DFT results

A vacancy of O in rutile GeO2 (P42/mnm) (charge +1, spin 1/2, about C2v symmetry, nucleus: Ge with 5 O at 1.82 to 1.90 Å, with the most spin, mean of 2 alike) was studied in PBEsol on HSE06 geometries (remark: this charge is never the stable one), where its quadrupole coupling eQVzz/h of ⁷³Ge equals 16.2 MHz and its net spin on the atom (in its Voronoi cell) equals 0.188 electrons.

Within r2SCAN on HSE06 geometries, Ga-site Ge paired with a Ga vacancy defect (Ge_Ga–Vac_Ga) in gallium nitride (GaN) (charge 0, spin 1, about C1 symmetry, nucleus: Ge with 4 N at 1.79 to 1.91 Å, part of the defect, 5.12 Å from the atom with the most spin) is found to have a quadrupole coupling eQVzz/h of ⁷³Ge of 35.7 MHz and a net spin on the atom (in its Voronoi cell) of 0.000 electrons.

Si-site As paired with Si-site Ge (As_Si–Ge_Si) in α-quartz silica (P3221) (charge 0, spin 1/2, about C1 symmetry, nucleus: Ge with 4 O at 1.71 to 1.75 Å, part of the defect, 3.0 Å from the atom with the most spin) was studied in PBEsol on HSE06 geometries (remark: this charge is never the stable one), where its quadrupole coupling eQVzz/h of ⁷³Ge equals -11.0 MHz and its net spin on the atom (in its Voronoi cell) equals 0.000 electrons.